DFT results

formula & symmetry & functional & computed maximum gap around the Fermi energy [eV] & computed highest occupied to lowest unoccupied eigenvalue gap [eV] \\
\hline
monoclinic sodium hydroxide & P2₁/m & r²SCAN & 3.751 & 3.751 \\
Ba2SiS4 & P21/m & r²SCAN+D3(BJ)-ATM & 3.555 & 3.555 \\